According to r2SCAN, KSnS2 (space group R-3m) has a variation of reflectance R with polarisation at 555 nm of 2 points.

According to r2SCAN, N₆NbSc₅ (space group C2/m, #12) has a variation of reflectance R with polarisation at 555 nm of 1 points.

At the r2SCAN level, Ca₅Li₂O₁₀Sc₄ (space group R-3m, #166) shows a variation of reflectance R with polarisation at 555 nm of 12 points.

At the PBEsol level, AlCrZr12N16 (space group P4/mmm) (wavelength: 555, thickness: 200) shows a variation of reflectance R with polarisation at 555 nm of 2 points.